Calculated properties

* InAlP2 in P-4m2, Co on In's site: DD-RSH-CAM (remark: this charge state isn't settled) shortest Co–P separation, defect charge 0 2.42 Å, displacement of Co from the lattice site in charge state 0 0.03 Å, shortest Co–P separation, defect charge -1 2.43 Å, displacement of Co from the lattice site in charge state -1 0.01 Å